Computed values

## SiO2(101) surface (α-cristobalite) bearing 4.9 OH/nm² as single silanols, reaction O-MoCl4* + AlMe3 → O-MoMeCl3* + AlMe2Cl (ligand swap with a co-reactant; following O-H* + MoCl5 → O-MoCl4* + HCl; the grafted Mo is bonded to one O of the surface), 1.63 nm² supercell
HSE06-D3(BJ)//r²SCAN+rVV10 with a CCSD(T) cluster correction results
remark: not checked against measurements; no saddle was found; the barrier from the intact adsorbed state is unknown
overall barrier (largest rise from any state to a later one, desorption included): 0.24 eV